Simulation summary

Crystal & Case & Theory & Remark & Result \\
\hline
a-In–Ga–Zn–O with cation ratio In:Ga:Zn = 1:4:1 & Zn atom (bonded to 4 O at 1.94 to 2.01 Å), quenched sample no. 8, free of defects & HSE06 on r²SCAN geometries & such values missed their lab check; a learned potential made the glass & QCC C_Q for Zn-67 14.7 MHz \\
a-In–Ga–Zn–O with cation ratio In:Ga:Zn = 1:3:6 & Zn atom (bonded to 3 O and 1 H; to 4 O without the defect; 2.03 Å from the defect) at an O vacancy holding one H (charge +1; as H on metal; the missing O was bonded to 1 Ga and 3 Zn; nearest metals Ga at 1.8 Å, Zn at 2.0 Å, Zn at 2.3 Å, Zn at 2.8 Å and Ga at 3.4 Å) & HSE06 on r²SCAN geometries & such values missed their lab check; a learned potential made the glass & QCC C_Q for Zn-67 37.8 MHz \\
amorphous gallium zinc oxide with an atomic Ga:Zn ratio of 2:1 & Zn atom (bonded to 4 O at 1.91 to 2.05 Å), quenched sample no. 4, free of defects & r²SCAN & such values missed their lab check; a learned potential made the glass; the sign means little, as η is near 1 & QCC C_Q for Zn-67 -16.2 MHz; EFG asymmetry parameter η 0.94 \\
amorphous In-Ga-Zn oxide (In:Ga:Zn = 10:1:1) & Zn atom (bonded to 4 O; to 5 O without the defect; 2.91 Å from the defect) at interstitial H (charge -1; as H on metal; nearest metals In at 1.9 Å, In at 2.2 Å, Ga at 2.9 Å, Zn at 2.9 Å and In at 3.1 Å) & HSE06 on r²SCAN geometries & such values missed their lab check; a learned potential made the glass; usually not the lowest form at this charge & QCC C_Q for Zn-67 34.4 MHz \\
amorphous In-Ga-Zn oxide (In:Ga:Zn = 1:1:2) & Zn atom (bonded to 4 O; 3.20 Å from the defect) at interstitial H (charge -1; as H on metal; nearest metals Zn at 1.8 Å, Zn at 1.8 Å, Zn at 2.5 Å, Zn at 2.7 Å and In at 3.0 Å) & LAK on r²SCAN geometries & such values missed their lab check; a learned potential made the glass; usually not the lowest form at this charge & QCC C_Q for Zn-67 43.2 MHz \\
amorphous Ga-Zn oxide (Ga:Zn = 1:2) & Zn atom (bonded to 3 O; to 4 O without the defect; 2.79 Å from the defect) at an O vacancy (charge +2; the missing O was bonded to 1 Ga and 3 Zn; nearest metals Zn at 2.3 Å, Zn at 2.8 Å, Zn at 3.3 Å, Zn at 3.3 Å and Zn at 3.6 Å) & r²SCAN & such values missed their lab check; a learned potential made the glass; includes a lasting rearrangement of the glass & QCC C_Q for Zn-67 52.1 MHz; EFG asymmetry parameter η 0.44 \\
amorphous gallium zinc oxide with an atomic Ga:Zn ratio of 1:1 & Zn atom (bonded to 4 O; 3.33 Å from the defect) at interstitial H (charge -1; as a hydroxyl; nearest metals Zn at 2.4 Å, Ga at 2.4 Å, Zn at 2.4 Å, Zn at 2.6 Å and Ga at 3.2 Å) & r²SCAN & such values missed their lab check; a learned potential made the glass; metals trap two of the electrons; includes a lasting rearrangement of the glass; the sign means little, as η is near 1 & QCC C_Q for Zn-67 -22.5 MHz; EFG asymmetry parameter η 0.94 \\
amorphous In-Zn oxide (In:Zn = 1:5) & Zn atom (bonded to 3 O; to 4 O without the defect; 2.24 Å from the defect) at an O vacancy (charge +2; the missing O was bonded to 4 Zn; nearest metals Zn at 2.2 Å, Zn at 2.2 Å, Zn at 2.3 Å, Zn at 2.6 Å and In at 2.9 Å) & r²SCAN & such values missed their lab check; a learned potential made the glass & QCC C_Q for Zn-67 44.9 MHz; EFG asymmetry parameter η 0.56 \\
a-In–Ga–Zn–O with cation ratio In:Ga:Zn = 1:3:2 & Zn atom (bonded to 5 O; 3.83 Å from the defect) at interstitial H (charge -1; as a hydroxyl; nearest metals Ga at 2.4 Å, Zn at 2.4 Å, In at 2.7 Å, Ga at 3.0 Å and Ga at 3.0 Å) & LAK on r²SCAN geometries & such values missed their lab check; a learned potential made the glass; metals trap two of the electrons, and in HSE06 such forms are almost never as stable as charge +1 & QCC C_Q for Zn-67 -18.5 MHz \\
amorphous indium zinc oxide with an atomic In:Zn ratio of 1:2 & Zn atom (bonded to 4 O; 3.98 Å from the defect) at an O vacancy (charge +2; the missing O was bonded to 1 In and 3 Zn; nearest metals Zn at 2.0 Å, Zn at 2.1 Å, Zn at 2.5 Å, In at 2.8 Å and In at 2.9 Å) & LAK on r²SCAN geometries & such values missed their lab check; a learned potential made the glass; includes a lasting rearrangement of the glass & QCC C_Q for Zn-67 25.7 MHz \\
non-crystalline InGaZnO4 formed by cooling at 3 kelvin per picosecond & Zn atom (bonded to 4 O; 3.40 Å from the defect) at an O vacancy with one H 2.1 Å away (charge -1; as H on metal; the missing O was bonded to 2 In, 1 Ga and 1 Zn; the metals nearest to the vacant site are In at 1.3 Å, In at 2.1 Å, Ga at 2.3 Å, Zn at 2.7 Å and Ga at 3.4 Å) & r²SCAN & such values missed their lab check; a learned potential made the glass; metals trap two of the electrons, and in HSE06 such forms are almost never as stable as charge +1 & QCC C_Q for Zn-67 21.9 MHz; EFG asymmetry parameter η 0.65 \\
amorphous indium zinc oxide with an atomic In:Zn ratio of 1:3 & Zn atom (bonded to 5 O; 3.10 Å from the defect) at an O vacancy holding one H (charge -1; as H on metal; the missing O was bonded to 1 In and 3 Zn; nearest metals Zn at 1.9 Å, Zn at 2.0 Å, Zn at 2.1 Å, In at 2.2 Å and Zn at 3.1 Å) & r²SCAN & such values missed their lab check; a learned potential made the glass; it may ionize in a larger cell; metals trap two of the electrons, and in HSE06 such forms are almost never as stable as charge +1 & QCC C_Q for Zn-67 -28.6 MHz; EFG asymmetry parameter η 0.76 \\
a-In–Ga–Zn–O with cation ratio In:Ga:Zn = 2:1:3 & Zn atom (bonded to 5 O; 3.28 Å from the defect) at an O vacancy holding one H (charge -1; as H on metal; the missing O was bonded to 2 In and 1 Ga; nearest metals In at 1.9 Å, Ga at 1.9 Å, In at 2.4 Å, Zn at 2.6 Å and Zn at 3.3 Å) & LAK on r²SCAN geometries & such values missed their lab check; a learned potential made the glass; it may ionize in a larger cell; metals trap two of the electrons, and in HSE06 such forms are almost never as stable as charge +1 & QCC C_Q for Zn-67 -11.9 MHz \\
amorphous gallium zinc oxide with an atomic Ga:Zn ratio of 1:5 & Zn atom (with a share of the trapped electrons; neighbours O at 1.91, 1.97 and 2.25 Å; nearest metal Zn at 2.49 Å; 4.9 Å from the defect) at interstitial H (charge -1; as a hydroxyl; nearest metals Zn at 2.5 Å, Zn at 2.5 Å, Zn at 2.8 Å, Zn at 2.9 Å and Ga at 3.0 Å) & r²SCAN & such values missed their lab check; a learned potential made the glass; metals trap two of the electrons, and in HSE06 such forms are almost never as stable as charge +1; includes a lasting rearrangement of the glass & QCC C_Q for Zn-67 31.8 MHz; EFG asymmetry parameter η 0.25 \\
amorphous indium zinc oxide with an atomic In:Zn ratio of 2:1 & Zn atom (bonded to 3 O; to 4 O without the defect; 2.50 Å from the defect) at an O vacancy holding two H (charge +2; as one H on metal and a hydroxyl; the missing O was bonded to 2 In and 2 Zn; nearest metals Zn at 2.2 Å, In at 2.2 Å, Zn at 2.3 Å, In at 2.6 Å and In at 2.9 Å) & HSE06 on r²SCAN geometries & such values missed their lab check; a learned potential made the glass; includes a lasting rearrangement of the glass & QCC C_Q for Zn-67 45.2 MHz \\
amorphous In-Ga-Zn oxide (In:Ga:Zn = 2:1:2) & Zn atom (bonded to 5 O at 2.01 to 2.40 Å), defect-free, quenched sample 5 & r²SCAN & such values missed their lab check; a learned potential made the glass & QCC C_Q for Zn-67 16.9 MHz; EFG asymmetry parameter η 0.83 \\
a-In–Ga–Zn–O with cation ratio In:Ga:Zn = 5:1:6 & Zn atom (bonded to 4 O; 3.14 Å from the defect) at interstitial H (charge -1; as a hydroxyl; nearest metals Zn at 2.6 Å, In at 2.7 Å, Ga at 2.8 Å, In at 2.9 Å and In at 2.9 Å) & r²SCAN & such values missed their lab check; a learned potential made the glass; it may ionize in a larger cell; metals trap two of the electrons, and in HSE06 such forms are almost never as stable as charge +1 & QCC C_Q for Zn-67 10.9 MHz; EFG asymmetry parameter η 0.43 \\
a-In–Ga–Zn–O with cation ratio In:Ga:Zn = 1:2:1 & Zn atom (bonded to 4 O; 2.25 Å from the defect) at an O vacancy with one H 3.9 Å away (charge -1; as H on metal; the missing O was bonded to 1 In and 2 Ga; the metals nearest to the vacant site are In at 1.4 Å, Ga at 1.7 Å, Zn at 2.2 Å, Ga at 2.8 Å and Zn at 3.6 Å) & r²SCAN & such values missed their lab check; a learned potential made the glass; metals trap two of the electrons, and in HSE06 such forms are almost never as stable as charge +1 & QCC C_Q for Zn-67 -22.5 MHz; EFG asymmetry parameter η 0.76 \\
a-In–Ga–Zn–O with cation ratio In:Ga:Zn = 3:1:2 & Zn atom (bonded to 4 O; 2.48 Å from the defect) at two interstitial H from a split H2 (charge 0; as one H on metal and a hydroxyl; the metals nearest to either H are Zn at 1.6 Å, Zn at 1.9 Å, Ga at 2.3 Å, Zn at 2.5 Å and In at 2.7 Å) & HSE06 on r²SCAN geometries & such values missed their lab check; a learned potential made the glass; includes a lasting rearrangement of the glass; the sign means little, as η is near 1 & QCC C_Q for Zn-67 -26.4 MHz \\
a-In–Ga–Zn–O with cation ratio In:Ga:Zn = 3:2:1 & Zn atom (bonded to 5 O at 1.99 to 2.21 Å), quenched sample no. 8, free of defects & r²SCAN & such values missed their lab check; a learned potential made the glass & QCC C_Q for Zn-67 10.8 MHz; EFG asymmetry parameter η 0.57 \\
a-In–Ga–Zn–O with cation ratio In:Ga:Zn = 1:1:4 & Zn atom (bonded to 4 O; 3.55 Å from the defect) at an O vacancy with one H 3.6 Å away (charge -1; as H on metal; the missing O was bonded to 2 In and 2 Zn; the metals nearest to the vacant site are In at 1.8 Å, In at 2.1 Å, Zn at 2.3 Å, Zn at 2.4 Å and In at 3.5 Å) & r²SCAN & such values missed their lab check; a learned potential made the glass; it may ionize in a larger cell; metals trap two of the electrons, and in HSE06 such forms are almost never as stable as charge +1 & QCC C_Q for Zn-67 12.3 MHz; EFG asymmetry parameter η 0.78 \\
amorphous indium zinc oxide with an atomic In:Zn ratio of 1:1 & Zn atom (bonded to 4 O; 3.55 Å from the defect) at interstitial H (charge -1; as a hydroxyl; nearest metals In at 2.5 Å, In at 2.7 Å, In at 2.8 Å, In at 2.8 Å and In at 3.1 Å) & LAK on r²SCAN geometries & such values missed their lab check; a learned potential made the glass; it may ionize in a larger cell; metals trap two of the electrons, and in HSE06 such forms are almost never as stable as charge +1 & QCC C_Q for Zn-67 -16.3 MHz \\